Computed values

- Ti4ZnN2 (Cmcm), (130) surface: RPBE ΔE_O (RPBE) -2.573 eV
- Na2Ga4O7 (P-31m): r²SCAN+rVV10 shear modulus of elasticity 64 GPa, tensile modulus 167 GPa
- (001) HoFe6Ga6 surface (Immm), slab: large: RPBE COOH adsorption energy (RPBE) -1.90 eV, HCOO adsorption energy (RPBE) -2.82 eV, E_ads(COOH) − E_ads(HCOO) (RPBE) 0.915 eV
- Eu2Br5 (P21/m): r²SCAN+rVV10 density 5.32 g cm⁻³, signed distance to the hull of all other phases (positive above) -75 meV atom⁻¹, cohesive energy E_c 3.87 eV/atom, electronic density of states at the Fermi level N(E_F) 1.41 per eV per atom
- Sc3Rh2In3 (P-62m): r²SCAN shear modulus of elasticity 42 GPa, tensile modulus 111 GPa
- Zr2TlN (P6_3/mmc): r²SCAN bulk elastic modulus 139 GPa
- B3 ZnO: the study of doping limits (r²SCAN, against HSE06's band edges) n-type doping limit below the CBM -2.07 eV, p-type pinning level E_pin − E_VBM -0.01 eV, lesser of the p-type doping limit above E_V and the n-type doping limit below E_C -2.07 eV
- AlSbO4 (Cmmm): r²SCAN density 5.77 g cm⁻³, signed distance to the hull of all other phases (positive above) 8 meV atom⁻¹, cohesive energy E_c 5.22 eV/atom
- Pm3Si5 (Fdd2): r²SCAN shear modulus of elasticity 55 GPa, tensile modulus 136 GPa
- Sn4SeBr6 (Cm): r²SCAN+rVV10 total magnetic moment per atom 0.00 μ_B/atom
- MgTi3 (Pm-3m): r²SCAN maximum local magnetic moment 0.93 μ_B, saturation magnetic polarisation J_s 0.00 T, modulus of the electron spin polarization P(E_F) 0.00 %, lowest energy among non-FM spin configurations, referenced to FM -38 meV per magnetic atom
- K6MgO4 (P63mc), (21-30) surface: r²SCAN+rVV10 surface energy σ 0.46 J/m²
- (001) Hf2CdBi2 surface (I4/mmm): r²SCAN surface energy σ 0.05 J/m²
- Ca23Ge4AsO32 (P1): r²SCAN average volume per atom 13.9 A^3/atom
- Ti4Zn3Ga (Pmmm), (001) surface: r²SCAN F adsorption energy (r2SCAN) -2.152 eV
- CsZr2Br9 (P2/c): r²SCAN+rVV10 density 4.30 g cm⁻³, signed distance to the hull of all other phases (positive above) 1 meV atom⁻¹, cohesive energy E_c 3.88 eV/atom